DFT results

[r2SCAN] Hf5Ni2Bi (#140): theoretical VBM–CBM gap = 0.00 eV
[PBE] Ba5I8Cl2 (Immm): theoretical VBM–CBM gap = 3.99 eV
[r2SCAN+U] Li2FeSiO4 (#111): theoretical VBM–CBM gap = 3.05 eV
[DD-r2SCANH with spin-orbit coupling] Si3O4Br2Cl2 (#82): theoretical VBM–CBM gap = 9.07 eV
[r2SCAN] VCrSi4 (P4/mmm): theoretical VBM–CBM gap = 0.00 eV
[r2SCAN+U] Li2CoTcO4 (#8): theoretical VBM–CBM gap = 1.66 eV
[r2SCAN] K2NiC2 (P-3m1): theoretical VBM–CBM gap = 0.40 eV
[PBE] KO (#189): theoretical VBM–CBM gap = 2.15 eV